Q: What does SCAN give for Al3In3P4As2 in P3m1 (remark: doubtful: it includes the strain energy of another functional's geometry)?
A: The E_f is -0.48 eV/atom.

Q: What does r2SCAN+D3(BJ)-ATM give for ordered Mg0.5Cd0.25Zn0.25Se in Cm?
A: The computed band gap E_g is 2.17 eV.